Simulation summary

crystal  symmetry  functional  result
Zr₂InN  R3̄m  r2SCAN  avg. Im ε_inter for λ from 800 to 2500 nm 29
TlInPaCl₆  P3̄1c  r2SCAN+rVV10  Tl 6s PDOS per atom integrated over occupied states 2.0; VBM-referenced center of mass of the occupied Tl 6s partial DOS -5.15 eV; Tl 6p PDOS per atom integrated over occupied states 0.6; In 5s PDOS per atom integrated over occupied states 2.0; VBM-referenced center of mass of the occupied In 5s partial DOS -3.24 eV; In 5p PDOS per atom integrated over occupied states 0.7